Crystal & Case & Functional & Remark & Adsorption free energy in the harmonic approximation at 200 °C and 10 Pa [eV] & Adsorption free energy in the harmonic approximation at 300 °C and 10 Pa [eV] & Adsorption free energy in the harmonic approximation at 400 °C and 10 Pa [eV] \\
\hline
RuO3 on the mixed aluminum/ruthenium-terminated RuAl (110) surface & - & optB88-vdW//rev-vdW-DF2 & the same calculation in rev-vdW-DF2 missed its lab check on binding energies; some starts fell apart, so it may be short-lived & -4.05 & -3.77 & -3.49 \\
SiI4 on the mixed silicon/titanium-terminated Ti5Si3 (0001) surface & - & rev-vdW-DF2 & this method missed its lab check on binding energies; the program warned about an electronic state; some starts fell apart, so it may be short-lived & -1.00 & -0.75 & -0.49 \\
AlH2(dmap) adsorbed on Ni(111) & dmap: 1-dimethylamino-2-propoxide & r2SCAN+rVV10//rev-vdW-DF2 & the same calculation in rev-vdW-DF2 missed its lab check on binding energies; some starts fell apart, so it may be short-lived & -1.39 & -1.11 & -0.84 \\
HfF4* on Si-terminated HfSi(210) (cell axes b < c < a) & - & r2SCAN+rVV10//rev-vdW-DF2 & the same calculation in rev-vdW-DF2 missed its lab check on binding energies & -1.35 & -1.08 & -0.81 \\
SiF3N(CH3)2 on the mixed cobalt/silicon-terminated CoSi2 (110) surface & - & r2SCAN+rVV10//rev-vdW-DF2 & the same calculation in rev-vdW-DF2 missed its lab check on binding energies & 0.64 & 0.91 & 1.19 \\
ZrCpCl3 adsorbed on Si-terminated ZrSi2(021) (axes c < a < b) & - & rev-vdW-DF2 & this method missed its lab check on binding energies & -0.11 & 0.18 & 0.46 \\
AlH2(C5H7O2) on the Al-terminated NiAl(100) surface & acac: acetylacetonate & r2SCAN+rVV10//rev-vdW-DF2 & the same calculation in rev-vdW-DF2 missed its lab check on binding energies; a bond is so stretched that an adsorbate may be little more than its pieces & -2.50 & -2.17 & -1.85 \\
HCHO adsorbed on Al-terminated D023-ZrAl3(110) & - & rev-vdW-DF2 & this method missed its lab check on binding energies & -0.60 & -0.35 & -0.11 \\
SiBr3Cl* on ScSi(010) (Sc/Si termination, cell with c < a < b) & - & RPBE//rev-vdW-DF2 & the same calculation in rev-vdW-DF2 missed its lab check on binding energies & -0.77 & -0.52 & -0.28 \\
CH2CHCHCCH2 adsorbed on Al/Cu-terminated η2-CuAl(001) (axes b < c < a) & - & RPBE//rev-vdW-DF2 & the same calculation in rev-vdW-DF2 missed its lab check on binding energies & 0.08 & 0.39 & 0.69 \\
AlCpI2 adsorbed on Al/Cu-terminated θ-CuAl2(101) & - & r2SCAN+rVV10//rev-vdW-DF2 & the same calculation in rev-vdW-DF2 missed its lab check on binding energies & -0.76 & -0.49 & -0.23 \\
adsorbate cyclo[C(CH2)CHCHCHCH] on a HfN(100) slab with Hf and N both in the terminating layer & - & RPBE//rev-vdW-DF2 & the same calculation in rev-vdW-DF2 missed its lab check on binding energies & -0.69 & -0.42 & -0.15 \\